Simulation summary

GGA-PBEsol run on CaY2SnO (space group P4/mmm) finished: mean atomic volume = 21.0 A^3/atom
r²SCAN run on monoclinic CaSrBa2O4 (space group P2/m) finished: theoretical E_gap = 2.77 eV
r²SCAN run on cubic CdPt4Ba (space group F-43m) finished: mean atomic volume = 19.6 A^3/atom
PET-OMat-S (machine-learned potential) run on trigonal Al4Ga2AsSb5 (space group P3m1) finished: mean atomic volume = 29.0 A^3/atom
PET-OMat-S (machine-learned potential) run on cubic SnAgY2 (space group Fm-3m) finished: mean atomic volume = 25.3 A^3/atom
AM05 run on orthorhombic Al2BiLaO6 (space group Imm2), ε = +3% along [100], all other strain components zero finished: theoretical E_gap = 3.50 eV
revTPSS run on tetragonal InZrLu2 (space group P4/mmm), in the unit cell of Sc2ZrIn (remark: doubtful) finished: average electron speed at the Fermi level = 3.323 10⁵ m/s
GGA-PBEsol run on tetragonal Heusler Rh2FeSb finished: net spin moment = 0.82 μB/atom; vs measured: Rh2FeSb (phase not stated): saturation moment per atom 0.7 μB (77 K, in 7 kOe)
HISS+SOC run on trigonal WNbGeC3 (space group P3m1) finished: theoretical E_gap = 0.00 eV
HSE run on rhombohedral FeBiO3 (space group R3c), (0001)-plane biaxial strain: -1% finished: net spin moment = 0.00 μB/atom; vs measured: FeBiO3 (perovskite): saturation moment per atom 0.01 μB (in a saturating field, 5 K, weak ferromagnetism of canted antiferromagnet, epitaxial film, SQUID magnetometry)
GGA-PBEsol run on cotunnite-type MgH2 finished: G_Hill = 33.36 GPa, E_VRH = 85.67 GPa, energy difference ΔE vs. the rutile-type polymorph = 48.08 meV atom⁻¹, VRH Poisson's ratio = 0.284, longitudinal sound speed in the polycrystalline material = 7.838 km/s
r2SCAN-L run on rhombohedral LaFeO3 (space group R-3c), -2% uniaxial strain along [0001] finished: net spin moment = 0.79 μB/atom; vs measured: unstrained LaFeO3 (orthorhombic perovskite, Pnma): saturation moment per atom 0.0088 μB (single crystal, in a saturating field, weak ferromagnetic moment of canted antiferromagnet, bulk)